{"formula": "RhAuIn4(1 0 1) surface", "sg": "P4/mmm, no. 123", "case": "t_film = 14.8 Å", "xc": "SevenNet-0 (machine-learned potential)", "surface energy [J/m2]": 0.50}
{"formula": "scandium nickel borocarbide(1 0 0) surface", "sg": "I4/mmm, no. 139", "case": "t_film = 10.0 Å", "xc": "HSE06", "remark": "doubtful: it includes the strain energy of another functional's geometry", "surface energy [J/m2]": 2.46}
{"formula": "GdLa2O3(10-10) surface", "sg": "P-3m1, no. 164", "case": "t_film = 6.1 Å", "xc": "SevenNet-l3i5 (machine-learned potential)", "surface energy [J/m2]": 0.60}
{"formula": "Ca2CdSb2(1 0 0) surface", "sg": "Pnma, no. 62", "case": "t_film = 10.7 Å", "xc": "SevenNet-l3i5+D3(BJ) (machine-learned potential)", "surface energy [J/m2]": 0.61}
{"formula": "CaRh2B2(0 1 0) surface", "sg": "Fddd, no. 70", "case": "t_film = 6.9 Å", "xc": "r2SCAN", "surface energy [J/m2]": 1.82}
{"formula": "germanium(II) sulfide(11-20) surface", "sg": "R3m, no. 160", "case": "t_film = 9.4 Å", "xc": "LDA", "remark": "doubtful: it includes the strain energy of another functional's geometry", "surface energy [J/m2]": 0.61}
{"formula": "Ni3AuInBi(11-20) surface", "sg": "P3m1, no. 156", "case": "t_film = 4.4 Å", "xc": "SevenNet-0 (machine-learned potential)", "surface energy [J/m2]": 0.58}
{"formula": "tellurium(1 1 1) surface", "sg": "Pm-3m, no. 221", "case": "t_film = 10.9 Å", "xc": "r²SCAN+D3(BJ)+SOC", "remark": "doubtful: the cells may differ in a second way, such as a distortion that only some of them made, so their differences needn't come from the stated change", "surface energy [J/m2]": 0.37}